First-principles data

[r2SCAN+rVV10] Ta3SIBr6 (P3m1): basal spacing of the crystal = 6.37 Å, minimum interlayer atom–atom distance = 3.59 Å